HSE run on P vacancy-F complex in the near-interface region of Al₂O₃ on In-terminated (001) InP, 2.0 Å deep in InP, from interface 1 at its cation-terminated top (001) face bordering Al₂O₃ (remark: one site in one model; its depth differs with its charge) finished: total spin magnetic moment (q = 0) = 0.00 μB, d_min of the F atom (bond to In, q = 0) = 2.212 Å, q_IAO(F), charge state 0 = -0.56 e
HSE run on interstitial carbon near the interface between amorphous Al₂O₃ and the underlying amorphous InGaZn₄O₇, 1.8 Å into amorphous InGaZn₄O₇ from interface 1, bonded to 3 O at charge +4 and to 1 O + 2 Zn at charge 0 (remark: one site in one model) finished: total spin magnetic moment (q = +1) = 1 μB, d_min of the C atom (bond to O, q = +1) = 1.198 Å, q_IAO(C), charge state +1 = -0.27 e, largest local magnetic moment by Hirshfeld analysis, on C, charge state +1 = 0.39 μB
HSE run on an O vacancy with added H near the interface of Si4O5N2 on Si(001), 1.5 Å into the amorphous Si4O5N2 from interface 1 (remark: one site in one model; the passivant doesn't stay bonded at the defect; its rebonding leaves an atom further out short of a bond) finished: total spin magnetic moment (q = 0) = 1 μB, d_min of the H atom (bond to Si, q = 0) = 1.488 Å, q_IAO(H), charge state 0 = -0.18 e, largest local magnetic moment by Hirshfeld analysis, on Si, charge state 0 = 0.40 μB
HSE run on near-interface V_N, SiO₂ on the polar faces of GaN, 0.7 Å into the GaN from interface 2 (N-face (0001̄) GaN against SiO₂), site bonded to 3 Ga + 1 Si (remark: one site in one model; the defect moves or rebonds away from this site) finished: total spin magnetic moment (q = +2) = 1 μB, shortest interatomic distance across the vacant site, Si-Ga, for charge state q = +2 = 3.02 Å, largest local magnetic moment by Hirshfeld analysis, on Ga, charge state +2 = 0.30 μB
HSE run on an O vacancy near the interface of Al2O3 on As-terminated GaAs(001), 2.5 Å into the amorphous Al2O3 from interface 1, the upper As-terminated (001) face of GaAs against Al2O3, at a site bonded to 3 Al (remark: one site in one model) finished: total spin magnetic moment (q = +1) = 1 μB, d(Al–Al), shortest across the vacancy in the +1 charge state = 2.94 Å, largest local magnetic moment by Hirshfeld analysis, on Al, charge state +1 = 0.35 μB
HSE run on O-vacancy defect close to the Al₂O₃-on-In₀.₅Ga₀.₅As(001) interface (In₀.₅Ga₀.₅As termination: As), a-Al₂O₃, 1.8 Å from interface 1 = upper As-terminated In₀.₅Ga₀.₅As(001) surface in contact with Al₂O₃, 4×Al coordination (remark: one site in one model; the carrier is trapped on other atoms nearby) finished: total spin magnetic moment (q = +1) = 1 μB, d(Al–Al), shortest across the vacancy in the +1 charge state = 2.62 Å, largest local magnetic moment by Hirshfeld analysis, on As, charge state +1 = 0.64 μB
HSE run on V_O near the Al₂SiO₅/GaN(0001) interface, a-Al₂SiO₅ on Ga-face GaN(0001), interface 1, 0.8 Å into the a-Al₂SiO₅, 2 Al + 1 Ga neighbours (remark: one site in one model) finished: total spin magnetic moment (q = +2) = 0.00 μB, shortest interatomic distance across the vacant site, Ga-Al, for charge state q = +2 = 4.04 Å
HSE run on Si vacancy plus 2 H near the interface of SiO₂ on Si₀.₇₅Ge₀.₂₅(001) pseudomorphic to Si, at a depth of 0.9 Å in the Si₀.₇₅Ge₀.₂₅ from interface 1 (remark: one site in one model) finished: total spin magnetic moment (q = 0) = 0.00 μB